Calculated properties

DD-PBE0 on HSE06 geometries predicts that Fe on the Al site (FeAl) in α-aluminum(III) oxide (charge -2, spin 3/2, about C3 symmetry, nucleus: Al with 6 O at 1.83 to 1.99 Å, 3.38 Å from the atom with the most spin, mean of 3 alike) has an aluminum-27 nuclear quadrupole coupling eQV_zz/h of -7.30 MHz and a site spin magnetisation (Voronoi-cell integration) of 0.001 electrons.
HSE06 hybrid DFT gives Ge on the Al site (GeAl) in wurtzite aluminium nitride (charge 0, spin 1/2, about Cs symmetry, nucleus: Al with 4 N at 1.86 to 1.89 Å, 3.2 Å from the atom with the most spin) (remark: this charge is never the stable one) an aluminum-27 nuclear quadrupole coupling eQV_zz/h of 1.71 MHz, a η<sub>Q</sub> of 0.74, a site spin magnetisation (Voronoi-cell integration) of 0.015 electrons, a l = 0 projected spin population in the atom's PAW sphere of 0.002 electrons, an integrated p spin density inside the atomic PAW sphere of 0.004 electrons and a d contribution to the site's PAW-sphere spin magnetisation of 0.002 electrons.
HSE06 hybrid DFT predicts that a substitutional Al atom next to a substitutional Zn atom (AlSi–ZnSi) in diamond cubic elemental silicon (charge 0, spin 1/2, about Cs symmetry, nucleus: Al with 3 Si at 2.40 to 2.41 Å and 1 Zn at 2.88 Å, part of the defect, 4.02 Å from the atom with the most spin) (remark: the cell is far too small for this state) has an aluminum-27 nuclear quadrupole coupling eQV_zz/h of 28.7 MHz, a η<sub>Q</sub> of 0.09, a site spin magnetisation (Voronoi-cell integration) of 0.009 electrons, a l = 0 projected spin population in the atom's PAW sphere of -0.001 electrons, an integrated p spin density inside the atomic PAW sphere of 0.005 electrons and a d contribution to the site's PAW-sphere spin magnetisation of 0.001 electrons.
r2SCAN on HSE06 geometries predicts that Al on Si's site next to B on Si's site in α-quartz SiO2 (space group P3221) (charge -1, spin 1/2, about C1 symmetry, nucleus: Al with 4 O at 1.70 to 1.84 Å, part of the defect, 1.84 Å from the atom with the most spin) (remark: HSE06, which gave the structure, may spread the hole too far) has an aluminum-27 nuclear quadrupole coupling eQV_zz/h of 8.50 MHz and a site spin magnetisation (Voronoi-cell integration) of -0.005 electrons.